Computed values

compound	symmetry	system	method	lattice constant a [Å]	lattice constant c [Å]	mean distance from the doped site to its 6 nearest neighbours [Å]	change in volume per atom [%]
YSc3C2S2	#156	As on the S site (next to 3 Sc and 3 Y), 25% As doping	r2SCAN	3.503	12.46	2.919	1.534